Simulation summary

When a neutral Sn-on-Ge antisite defect (SnGe) (site 3 of 3) in Ge3 Sn1 (#166) (32-atom cell, Ge-rich) is calculated with DFT-PBEsol, the defect formation energy is 0.2 eV.
As measured, undoped Ba5Nb4O15 (P-3m1) has a band gap of 3.8 eV. We ran hybrid DFT (HSE06) on Cd substituting for Nb (3-fold site) in Ba5Nb4O15 (P-3m1) (1 in 4) (remark: doubtful) and found that its computed widest band gap in the vicinity of the Fermi level is 2.002 eV.
We ran DFT-PBEsol on Ga1 Pb1 V4 (#123) (remark: doubtful: two programs disagree under PBEsol) and found that its k at 589 nm is 3.012.
When an In atom occupying a Si lattice site (InSi) in O3 Si1 Zn1 (#62) (25% In) is calculated with DFT (r2SCAN), the M_tot per cell is 0.902 μB and the highest spin moment of any atom is 0.223 μB.